{"formula": "tetragonal CuNa2N", "sg": "P4/mmm", "xc": "hybrid DFT (HSE06)", "remark": "doubtful: it includes the strain energy of another functional's geometry", "formation energy referenced to the Pm-3m phases of Cu3N and Na3N [meV/atom]": -211.8}